Calculated properties

a study of an altermagnet's splitting in HSE06 (with r2SCAN's k-mesh correction) predicts that CuRhO(AsO4) (No. 15) has an average altermagnetic splitting ⟨ΔE⟩ from HSE06 of 0.028 eV.

a study of an altermagnet's splitting in HSE06 (with r2SCAN's k-mesh correction) gives Cu3PtO4 (No. 13) (remark: from a coarse k-mesh) an average altermagnetic splitting ⟨ΔE⟩ from HSE06 of 0.043 eV.

a test of r2SCAN+U+rVV10's magnetic order (no splitting calculated) predicts that VMoBr6 (No. 84) has an average altermagnetic splitting ⟨ΔE⟩ from HSE06 of 0.000 eV.

a study of an altermagnet's splitting in HSE06 (with r2SCAN+U's k-mesh correction) predicts that BeFeF5 (No. 15) has an average altermagnetic splitting ⟨ΔE⟩ from HSE06 of 0.031 eV.

a study of an altermagnet's splitting in HSE06 (with r2SCAN+U's k-mesh correction) gives Mn2O(PO4) (C2/c) (remark: from a coarse k-mesh) an average altermagnetic splitting ⟨ΔE⟩ from HSE06 of 0.068 eV.

a test of r2SCAN+U's magnetic order (no splitting calculated) gives BaCeMo2O6 (No. 4) an average altermagnetic splitting ⟨ΔE⟩ from HSE06 of 0.000 eV.

a test of r2SCAN+rVV10's magnetic order (no splitting calculated) gives CsMnI3 (No. 194) an average altermagnetic splitting ⟨ΔE⟩ from HSE06 of 0.000 eV.

a study of an altermagnet's splitting in HSE06 (with r2SCAN's k-mesh correction) predicts that CoGeSe3 (P42/mcm) has an average altermagnetic splitting ⟨ΔE⟩ from HSE06 of 0.067 eV.

a study of an altermagnet's splitting in HSE06 (with r2SCAN's k-mesh correction) gives olivine Mn2GeS4 (remark: from a coarse k-mesh) an average altermagnetic splitting ⟨ΔE⟩ from HSE06 of 0.021 eV.

a test of r2SCAN+U's magnetic order (no splitting calculated) gives Li2MnCr2F10 (No. 102) an average altermagnetic splitting ⟨ΔE⟩ from HSE06 of 0.000 eV.

a study of an altermagnet's splitting in HSE06 (with r2SCAN's k-mesh correction) predicts that CuFe2O2F4 (P42/mnm) (remark: from a coarse k-mesh) has an average altermagnetic splitting ⟨ΔE⟩ from HSE06 of 0.085 eV.

a study of an altermagnet's splitting in HSE06 (with r2SCAN's k-mesh correction) predicts that LiCuMnSe2 (No. 43) (remark: from a coarse k-mesh) has an average altermagnetic splitting ⟨ΔE⟩ from HSE06 of 0.090 eV.